Calculated properties

crystal	space group	method	remark	result
Mn2Ni5Sb	I4/mmm	PBEsol+DMFT	-	calculated band gap 0.0 eV
Ni3Te4	R-3m	r2SCAN+rVV10	-	volume 21 Å³ per atom
Cu3VZr2	P4/mmm	GGA-PBEsol	without LO-TO splitting	highest zone-center phonon frequency 226 cm⁻¹
NNi2	Pbcn	optB88-vdW	-	density of states within about 0.4 eV of the Fermi level 0.911 states/eV per atom